DFT results

[DFT-r2SCAN] ZrNb3Co8 [P3m1]: avg. Bader vol. (Zr) = 13.1 Å³, avg. Bader vol. (Nb) = 14.6 Å³, avg. Bader vol. (Co) = 12.8 Å³
[r2SCAN+rVV10] rhombohedral ordered SnSe₀.₅S₁.₅ [R3̄m]: avg. Bader vol. (Sn) = 14.9 Å³, avg. Bader vol. (Se) = 30.9 Å³, avg. Bader vol. (S) = 28.2 Å³
[DFT-r2SCAN] tetragonal V₂WMn₃ [P4/mmm]: avg. Bader vol. (V) = 11.3 Å³, avg. Bader vol. (W) = 16.9 Å³, avg. Bader vol. (Mn) = 13.5 Å³
[r2SCAN+rVV10] γ-Zr(H₂PO₄)(PO₄)·2H₂O: avg. Bader vol. (Zr) = 10.0 Å³, avg. Bader vol. (H) = 1.8 Å³, avg. Bader vol. (P) = 2.8 Å³, avg. Bader vol. (O) = 17.5 Å³
[DFT-r2SCAN] trigonal AgAl₂ [P3̄m1]: avg. Bader vol. (Ag) = 20.3 Å³, avg. Bader vol. (Al) = 14.4 Å³
[DFT-r2SCAN] orthorhombic Co₃Pt [Pmmm]: avg. Bader vol. (Co) = 10.5 Å³, avg. Bader vol. (Pt) = 17.1 Å³
[DFT-r2SCAN] tetragonal SrLaIr₄Ge₄ [P4/mmm]: avg. Bader vol. (Sr) = 17.4 Å³, avg. Bader vol. (La) = 20.6 Å³, avg. Bader vol. (Ir) = 21.1 Å³, avg. Bader vol. (Ge) = 16.4 Å³
[DFT-r2SCAN] orthorhombic Sr₄Ag₃In [Pmm2]: avg. Bader vol. (Sr) = 23.8 Å³, avg. Bader vol. (Ag) = 40.6 Å³, avg. Bader vol. (In) = 45.3 Å³
[DFT-r2SCAN] orthorhombic CoPdRhS₄ [Imma]: avg. Bader vol. (Co) = 9.2 Å³, avg. Bader vol. (Pd) = 19.4 Å³, avg. Bader vol. (Rh) = 13.8 Å³, avg. Bader vol. (S) = 18.2 Å³
[r2SCAN+rVV10] monoclinic BiInSeS₂ [P2₁/m]: avg. Bader vol. (Bi) = 24.6 Å³, avg. Bader vol. (In) = 18.3 Å³, avg. Bader vol. (Se) = 37.8 Å³, avg. Bader vol. (S) = 26.3 Å³
[DFT-r2SCAN] tetragonal Nb₃IrPt₂ [P4/mmm]: avg. Bader vol. (Nb) = 13.1 Å³, avg. Bader vol. (Ir) = 18.6 Å³, avg. Bader vol. (Pt) = 19.3 Å³
[DFT-r2SCAN] hexagonal Sc₅ZrSn₃ [P6₃/mcm]: avg. Bader vol. (Sc) = 14.0 Å³, avg. Bader vol. (Zr) = 21.0 Å³, avg. Bader vol. (Sn) = 37.0 Å³
[r2SCAN+rVV10] triclinic C₃H₆N₁₄O₂ [P1̄]: avg. Bader vol. (C) = 5.8 Å³, avg. Bader vol. (H) = 2.4 Å³, avg. Bader vol. (O) = 15.3 Å³, avg. Bader vol. (N) = 12.2 Å³
[DFT-r2SCAN] cubic Zr₃Zn₃N [Fd3̄m]: avg. Bader vol. (Zr) = 15.4 Å³, avg. Bader vol. (Zn) = 17.3 Å³, avg. Bader vol. (N) = 12.2 Å³
[DFT-r2SCAN] Mg14CrAl [Amm2]: avg. Bader vol. (Mg) = 13.0 Å³, avg. Bader vol. (Cr) = 50.1 Å³, avg. Bader vol. (Al) = 52.7 Å³
[DFT-r2SCAN] TiMoGa [I4/mmm]: avg. Bader vol. (Ti) = 11.6 Å³, avg. Bader vol. (Mo) = 16.8 Å³, avg. Bader vol. (Ga) = 19.8 Å³
[DFT-r2SCAN] monoclinic Rh₂SnSb [P2₁/m]: avg. Bader vol. (Rh) = 18.4 Å³, avg. Bader vol. (Sn) = 18.4 Å³, avg. Bader vol. (Sb) = 19.1 Å³
[DFT-r2SCAN] tetragonal ZrNi₁₅Zn₄ [P4/mmm]: avg. Bader vol. (Zr) = 11.7 Å³, avg. Bader vol. (Ni) = 11.6 Å³, avg. Bader vol. (Zn) = 10.5 Å³
[DFT-r2SCAN] orthorhombic MgRuZn [Imma]: avg. Bader vol. (Mg) = 6.2 Å³, avg. Bader vol. (Ru) = 24.8 Å³, avg. Bader vol. (Zn) = 16.1 Å³
[DFT-r2SCAN] orthorhombic Ti₂Ni₅Pt [Pbam]: avg. Bader vol. (Ti) = 8.8 Å³, avg. Bader vol. (Ni) = 12.1 Å³, avg. Bader vol. (Pt) = 18.3 Å³
[r2SCAN+rVV10] monoclinic Y₄SnTe₂Se [P2/m]: avg. Bader vol. (Y) = 17.0 Å³, avg. Bader vol. (Sn) = 40.7 Å³, avg. Bader vol. (Te) = 40.9 Å³, avg. Bader vol. (Se) = 33.6 Å³
[r2SCAN+U+rVV10] monoclinic CuSiF₆·4H₂O [P2₁/c]: avg. Bader vol. (Cu) = 9.1 Å³, avg. Bader vol. (H) = 1.8 Å³, avg. Bader vol. (Si) = 2.3 Å³, avg. Bader vol. (O) = 15.6 Å³, avg. Bader vol. (F) = 13.9 Å³
[DFT-r2SCAN] orthorhombic Sc₁₄MgZr [Amm2]: avg. Bader vol. (Sc) = 22.2 Å³, avg. Bader vol. (Mg) = 28.7 Å³, avg. Bader vol. (Zr) = 51.5 Å³
[r2SCAN+rVV10] monoclinic K₃Ag₃Nb₂S₈ [C2/c]: avg. Bader vol. (K) = 22.1 Å³, avg. Bader vol. (Ag) = 22.4 Å³, avg. Bader vol. (Nb) = 13.6 Å³, avg. Bader vol. (S) = 32.8 Å³